r²SCAN predicts that Ba2LiNaAs2 in Ibam has a crystallographic density D_x of 4.43 g cm⁻³, a decomposition energy ΔE_d (compound minus competing phases) of 30 meV per atom and a cohesive energy of the solid of 3.18 eV atom⁻¹. r²SCAN+rVV10 predicts that PtC6BiTe in P3m1 has a net magnetization of 0.00 μ_B/atom.